Crystal	Symmetry	Theory	Absorption of a small sphere in water (400 to 700 nm) [μm²/μm³]	Absorption of a small sphere in water (700 to 1350 nm) [μm²/μm³]
Au<sub>4</sub>Zn<sub>3</sub>Al intermetallic	I4/mmm	r²SCAN	11	3.0
radium strontium ruthenium oxide (Ra<sub>2</sub>SrRuO<sub>6</sub>)	Fm-3m	r²SCAN	13	4.4
BiSbTe	Pnma	r²SCAN+rVV10	8.8	2.1
ScMgPt<sub>4</sub>Ga<sub>2</sub> intermetallic	P4/mmm	r²SCAN	20	4.2
WPt<sub>6</sub>Cu intermetallic	P4/mmm	r²SCAN	7.5	2.3
yttrium zirconium germanide (YZrGe)	P4/nmm	r²SCAN	14	6.5
Y2Ir3Ge	R-3m	r²SCAN	16	4.1
Ti<sub>4</sub>Fe<sub>3</sub>Co<sub>2</sub> intermetallic	P-3m1	r²SCAN	10	4.4
magnesium titanium nitride (MgTi<sub>3</sub>N)	Cmcm	r²SCAN	19	4.8
Sr<sub>4</sub>PtAu intermetallic	P4/mmm	r²SCAN	51	5.7
LaCu<sub>2</sub>Ga<sub>2</sub> intermetallic	P4/nmm	r²SCAN	24	5.2
copper telluride (Cu<sub>3</sub>Te<sub>2</sub>)	P2<sub>1</sub>/m	r²SCAN	9.6	14